c-Si, O–As defect pair (O_i–As_Si), charge +1, atom: As with 4 Si at 2.38 to 2.43 Å and 1 O at 2.95 Å, part of the defect by PBEsol ΔSCF on r2SCAN geometries (remark: such values missed their lab check; one k-point can split like atoms by about 0.3 eV) → core-level As 3d binding-energy shift (relative to As on Si's site at charge +1) -0.13 eV
beta-Si3N4 (#176), substitutional As on the Si site, charge -1, atom: As with 3 N at 1.86 to 1.90 Å, part of the defect by PBEsol ΔSCF on r2SCAN geometries (remark: such values missed their lab check) → core-level As 3d binding-energy shift (relative to As on Si's site at charge +1) -2.57 eV
CuAu-I ordered In0.5Ga0.5As (#115), substitutional C on the As site, In and Ga in alternate (001) planes (the real alloy is mostly random), charge -1, atom: As with 2 Ga at 2.50 to 2.57 Å and 2 In at 2.62 Å, 4.0 Å from the defect by PBEsol ΔSCF on r2SCAN geometries (remark: such values missed their lab check; one k-point can split like atoms by about 0.3 eV) → core-level As 3d binding-energy shift (relative to the perfect crystal) -0.27 eV
ZB GaAs, substitutional B on the Ga site, charge 0, atom: As with 1 B at 2.17 Å and 3 Ga at 2.49 Å, 2.2 Å from the defect by HSE06 ΔSCF on r2SCAN geometries (remark: such values missed their lab check; one k-point can split like atoms by about 0.3 eV) → core-level As 3d binding-energy shift (relative to the perfect crystal) 0.23 eV
monoclinic ZrO2 (P21/c), As on Zr's site, charge -1, atom: As with 3 O at 1.82 to 1.86 Å, part of the defect by r2SCAN ΔSCF (remark: such values missed their lab check) → core-level As 3d binding-energy shift (relative to As on Zr's site at charge +1) -1.68 eV, initial-state part of the As 3d shift (relative to As on Zr's site at charge +1) -2.28 eV, final-state (screening) part of the As 3d shift (relative to As on Zr's site at charge +1) 0.60 eV
α-quartz SiO2, Zr–As defect pair (Zr_Si–As_Si), charge +1, atom: As with 4 O at 1.66 to 1.69 Å, part of the defect by HSE06 ΔSCF on r2SCAN geometries (remark: such values missed their lab check) → core-level As 3d binding-energy shift (relative to As on Si's site at charge +1) -0.39 eV
Al2O3/In-terminated InAs(001), As atom (bonded to 4 In at 2.63 to 2.64 Å; 8.2 Å into the InAs from the interface) in a stack by PBEsol ΔSCF on HSE06 geometries (remark: atoms' shifts narrowly missed their lab check; one small model of the interface) → core-level As 3d binding-energy shift (relative to the mean line inside the InAs) -0.01 eV, initial-state part of the As 3d shift (relative to the mean line inside the InAs) -0.01 eV, final-state (screening) part of the As 3d shift (relative to the mean line inside the InAs) 0.00 eV
cubic BAs (#216), H–H defect pair (H_i–H_i), charge 0, atom: As with 4 B at 2.03 to 2.07 Å, 2.4 Å from the defect by r2SCAN ΔSCF (remark: such values missed their lab check) → core-level As 3d binding-energy shift (relative to the perfect crystal) -0.17 eV, initial-state part of the As 3d shift (relative to the perfect crystal) -0.15 eV, final-state (screening) part of the As 3d shift (relative to the perfect crystal) -0.02 eV